When KCaClBr2 (Cmcm) is calculated with PBEsol, the electron effective mass m* is 0.75 m_e.
We ran LDA on TaW2Co (Fm-3m) (remark: not the ground state; doubtful: it includes the strain energy of another functional's geometry) and found that its E_f is 0.24 eV atom⁻¹.
We ran PBEsol on Cu2CdSiSe2Te2 (C2) and found that its electron effective mass m* is 0.06 m_e.
We ran r²SCAN on Ti5Cr (Cmmm) (+4.5% shear strain between [001] and [010]) and found that its electronic density of states near the Fermi level (within about 0.2 eV) is 1.133 states/eV per atom, its strain-induced change in total energy is 4.876 meV per atom and its τ is 2.148 GPa.